Calculated properties

Task: estimate the r2SCAN result for intermetallic Ag3AuSn [Cm, #8].
Answer: mean distance from Ag to its 12 nearest neighbours 2.971 Å and mean distance from Au to its 12 nearest neighbours 2.972 Å

Task: estimate the PBEsol result for intermetallic NiCuAg2 [C2/m, #12].
Answer: mean distance from Ag to its 12 nearest neighbours 2.696 Å